Computed values

SrPbZrTiO6 [Pm] by PBEsol0 (remark: doubtful: it includes the strain energy of another functional's geometry) => energy of mixing from Pb2ZrTiO6 and Sr2ZrTiO6 in the Pmm2 structure -6.029 meV/atom